DFT results

| Compound | Space group | Case | Theory | Remark | Result |
|---|---|---|---|---|---|
| MnCo2Al3(100) surface | P4/mmm, No. 123 | MnCo2 termination above 3 Al and, on the other side, 3 Al termination above MnCo2 | r²SCAN | - | mean E_surf 2.45 J m-2; average tensile surface stress (τ11 + τ22)/2 1.9 N/m |
| La3AgSiS7(10-10) surface | P63, No. 173 | S termination above S and La, from the bulk band edges | HSE | - | electron affinity χ 3.5 eV |
| wolframite-type MgMoO4 | - | N incorporated on the O sublattice, 4g site at (0.24, 0.12, 0.6) | HSE | further charges may be stable | (3+/2+) level relative to the valence band maximum 1.39 eV; (3+/2+) level's depth below the conduction band minimum 2.56 eV; (2+/-) level relative to the valence band maximum 1.82 eV; (2+/-) level's depth below the conduction band minimum 2.12 eV |
| La4Ni3O10 | Cmce | (010) surface, ending in O over La | r²SCAN | - | WF 2.9 eV |